First-principles data

## HfZrW3Ti3Si8 (Pmm2)
BLYP results
density of states N(E) averaged over approximately EF ± 0.4 eV: 0.558 states/eV per atom

## L12 LaPd3, -2% biaxial strain in the (001) plane
GGA-PBEsol results
remark: doubtful
density of states N(E) averaged over approximately EF ± 0.2 eV: 0.244 states/eV per atom